Simulation summary

| compound | symmetry | functional | remark | result |
|---|---|---|---|---|
| Cu$_2$Ca$_3$O$_4$F$_2$ | I4/mmm, #139 | r2SCAN+U | - | mean Bader effective charge Q$_B$ of Ca 1.61 e; mean Bader effective charge Q$_B$ of Cu 1.09 e; mean Bader effective charge Q$_B$ of O -1.32 e; mean Bader effective charge Q$_B$ of F -0.87 e |
| Rb3Ag2NiF9 | P-3m1 | r2SCAN | - | average spin moment per Ag atom including induced moments 0.78 μB; average spin moment per Ni atom including induced moments 1.56 μB |
| Pd$_6$MnGe | P4/mmm, #123 | r2SCAN | - | reflectance at 450 nm 61 %; reflectance at 550 nm 61 %; reflectance at 633 nm 58 %; reflectance at 650 nm 58 % |
| TmPdIn | P-62m | r2SCAN | - | compression modulus 100 GPa |
| Hg$_3$Th | P6$_3$/mmc, #194 | r2SCAN | - | real permittivity ε′ at 633 nm -9.8; imaginary part of the dielectric constant at a wavelength of 633 nm 13 |
| FeHfB$_2$ | Pnma, #62 | r2SCAN | - | on-site magnetic moment m_Hf -0.03 μB; on-site magnetic moment m_Fe 1.77 μB |
| RbBi(SCN)4 | P21212 | r2SCAN | - | theoretical smallest direct gap 3.06 eV; theoretical E$_g$ (with SOC) 2.27 eV |
| FeCr$_5$ | Cmmm, #65 | r2SCAN | - | logarithmic derivative of the magnetic moment with respect to volume 1.81; bulk modulus B 120 GPa |
| CuIr$_2$Mg$_8$ | C2/m, #12 | r2SCAN | - | worst-axis resistivity scaling figure of merit ρ$_0$ × λ 18.1 ×10⁻¹⁶ Ω m² |
| VBaRbSe$_4$ | P2$_1$/m, #11 | r2SCAN+rVV10 | - | V/N 31 Å3/atom |
| C$_7$H$_8$S | P2$_1$/c, #14 | r2SCAN+rVV10 | - | V/N 10 Å3/atom |
| HgGe$_2$S$_4$ | I4/m, #87 | r2SCAN+rVV10 shifted to the HSE06 gap | - | long-wavelength refractive index 2.32; high-frequency relative permittivity 5.40; refractive index at 589 nm 2.53; long-wavelength birefringence 0.214; optical birefringence at 589 nm 0.382; lowest photon energy with direct absorption coefficient α$_{dir}$ ≥ 1 μm⁻¹ 2.10 eV |
| CaYCuS3 | Cmcm | r2SCAN | - | distance to the convex hull 0.0 meV per atom; E$_{coh}$ 5.06 eV/atom; density 3.87 g/cc |
| Ca$_5$P$_3$ | Pnma, #62 | r2SCAN+rVV10 | - | conduction-band effective mass along b 1.1 m_0; effective mass of electrons along the crystallographic a axis 1.4 m_0; effective mass of electrons along the crystallographic c axis 1.8 m_0 |
| NaHg | Cmcm | r2SCAN | - | first-neighbor distance r(Hg–Hg) 3.01 Å; shortest Na–Hg bond length 3.11 Å |
| TiTaSe4 | P2/m | r2SCAN+rVV10 | metallic, and in good metals electrons carry most of the heat | ratio of bulk to shear moduli (K/G) 1.80; longitudinal sound velocity 3.21 km s⁻¹; S-wave velocity V$_S$ 1.81 km s⁻¹; mean sound speed 2.01 km s⁻¹; Debye temperature (Θ$_D$) 212 K; κ$_L$,min 0.47 W/(m·K) |
| CuTiSi$_2$ | P4/nmm, #129 | r2SCAN | - | free-carrier plasma frequency 4.08 eV; √⟨v_F²⟩ 4.28 ×10⁵ m/s; λ × ρ$_0$ 13.6 ×10⁻¹⁶ Ω m²; minimum plasma energy ħω_p 3.69 eV; plasma frequency along the direction where it is highest 4.26 eV; resistivity scaling figure of merit ρλ for the best axis 12.6 ×10⁻¹⁶ Ω m² |
| CuWTi$_2$ | P4/mmm, #123 | r2SCAN | - | 11 component of the elastic stiffness tensor in Voigt notation 235 GPa; 12 component of the elastic stiffness tensor in Voigt notation 156 GPa; 13 component of the elastic stiffness tensor in Voigt notation 113 GPa; 33 component of the elastic stiffness tensor in Voigt notation 217 GPa; 44 component of the elastic stiffness tensor in Voigt notation 59.5 GPa; 66 component of the elastic stiffness tensor in Voigt notation 56.9 GPa |
| zinc selenide | R3m, #160 | r2SCAN | - | shortest Zn–Se bond length 2.45 Å |
| ThLiNaS$_3$ | P2$_1$/m, #11 | r2SCAN | - | formation energy from the elements -1.9 eV/atom |
| AuRhTa$_6$ | Pm-3, #200 | r2SCAN | - | first-neighbor distance r(Ta–Ta) 2.56 Å; shortest Ta–Rh bond length 2.89 Å; shortest Ta–Au bond length 2.90 Å |
| CsTcO4 | Pnma | r2SCAN shifted to the HSE06 gap | - | lowest photon energy with direct absorption coefficient α$_{dir}$ ≥ 1 μm⁻¹ 5.13 eV; theoretical energy difference ΔE (absorption onset minus band gap) 0.04 eV; lowest photon energy with direct absorption coefficient α$_{dir}$ ≥ 10 μm⁻¹ 5.21 eV; absorption coefficient at 589 nm from direct transitions 0.00 per μm; theoretical maximum power conversion efficiency of a 0.5 μm thick solar cell from direct absorption 0.0 % |
| LiZrRuSb | F-43m | r2SCAN | - | electron effective mass m* 0.57 m_0 |
| Sn$_2$Ca | Cmmm, #65 | r2SCAN | - | tin 5s occupation number per atom 1.7; occupied Sn 5s band center relative to the Fermi level -6.97 eV; tin 5p occupation number per atom 2.9; occupied Sn 5p band center relative to the Fermi level -2.54 eV |